DFT results

r2SCAN+rVV10 predicts that the In$_{3}$Se$_{2}$(0001) surface (space group R-3m, #166) has a workfunction of 4.16 eV. DFT-r2SCAN gives the CaScHf$_{2}$N$_{4}$(110) surface (space group Imma, #74) a workfunction of 1.82 eV. DFT-r2SCAN predicts that the (112) surface of Ti2CoAl3 (space group P-4m2) has a workfunction of 4.27 eV. DFT-r2SCAN predicts that the SrPd$_{4}$B(11-22) surface (space group P6/mmm, #191) has a workfunction of 3.68 eV. DFT-r2SCAN gives the (210) surface of Ti4NiCd4 (space group I4/mmm) a workfunction of 3.61 eV. DFT-r2SCAN gives the ZrZn$_{2}$Al(113) surface (space group P4/mmm, #123) a workfunction of 3.91 eV. DFT-PBEsol gives the TaGaAs(001) surface (space group P4/nmm, #129) a workfunction of 4.94 eV. DFT-r2SCAN predicts that the Mg$_{3}$Pt$_{5}$Be(10-10) surface (space group P-62m, #189) has a workfunction of 4.43 eV. DFT-r2SCAN gives the La$_{2}$SiSb(101) surface (space group Cmcm, #63) a workfunction of 3.26 eV. r2SCAN+rVV10 gives the PrNiSb(100) surface (space group F-43m, #216) (spin-unpolarized) a workfunction of 3.39 eV. DFT-r2SCAN predicts that the (112) surface of Hf2Cu2Ga3 (space group Cmcm) has a workfunction of 4.47 eV. DFT-r2SCAN predicts that the CsTi$_{2}$TaS$_{6}$(0001) surface (space group P6$_{3}$/mcm, #193) has a workfunction of 1.52 eV. DFT-r2SCAN predicts that the Ni$_{12}$Si(310) surface (space group Im-3, #204) has a workfunction of 4.80 eV. DFT-r2SCAN predicts that the V$_{3}$GaC$_{2}$(10-10) surface (space group P6$_{3}$/mmc, #194) has a workfunction of 4.25 eV. DFT-r2SCAN predicts that the Nd$_{2}$Ni$_{2}$Sn(011) surface (space group Immm, #71) (spin-unpolarized) has a workfunction of 2.63 eV. DFT-r2SCAN gives the Hf$_{3}$Ta$_{5}$C$_{6}$N$_{3}$(0001) surface (space group P-31m, #162) a workfunction of 3.91 eV. DFT-r2SCAN gives the BaPd$_{5}$(20-21) surface (space group P6/mmm, #191) a workfunction of 3.72 eV. r2SCAN+rVV10 predicts that the Nb$_{3}$W$_{2}$Si$_{3}$C(111) surface (space group P4/mmm, #123) has a workfunction of 4.45 eV. DFT-r2SCAN predicts that the Y$_{2}$PtSi$_{6}$(110) surface (space group Cmce, #64) has a workfunction of 3.91 eV. DFT-r2SCAN gives the NdNiAl(10-10) surface (space group P-62m, #189) (spin-unpolarized) a workfunction of 2.65 eV. DFT-r2SCAN predicts that the LaNb$_{2}$O$_{6}$(40-3) surface (space group C2/m, #12) has a workfunction of 3.20 eV. r2SCAN+rVV10 predicts that the CaYSi$_{2}$Te$_{6}$(101) surface (space group P2$_{1}$, #4) has a workfunction of 5.11 eV. DFT-r2SCAN predicts that the Ti$_{6}$ON$_{2}$(2-1-11) surface (space group P-31m, #162) has a workfunction of 3.99 eV. DFT-r2SCAN gives the (0001) surface of Ta3AuC2 (space group P-3m1) a workfunction of 4.83 eV. DFT-r2SCAN predicts that the TiCuGe(112) surface (space group Pnma, #62) has a workfunction of 4.55 eV. DFT-r2SCAN predicts that the Co$_{3}$Ni(0001) surface (space group P6$_{3}$/mmc, #194) has a workfunction of 4.93 eV. DFT-r2SCAN predicts that the Sc$_{2}$TaN$_{2}$(001) surface (space group P4/nmm, #129) has a workfunction of 2.61 eV. DFT-r2SCAN gives the BaMgSb(111) surface (space group P4/nmm, #129) a workfunction of 2.92 eV. DFT-r2SCAN gives the Ta$_{2}$Ge$_{2}$C(0001) surface (space group P-3m1, #164) a workfunction of 5.50 eV. DFT-PBEsol gives the (150) surface of TaB (space group Cmcm) a workfunction of 4.66 eV. When TaB (Cmcm) is measured, the work function is 2.89 eV. DFT-r2SCAN gives the Zr$_{3}$SnB$_{5}$(0001) surface (space group P-3m1, #164) a workfunction of 4.87 eV. DFT-PBEsol gives the Co$_{3}$Ir$_{2}$Zn$_{2}$Ga$_{4}$(01-14) surface (space group P-3m1, #164) (spin-unpolarized) a workfunction of 4.86 eV.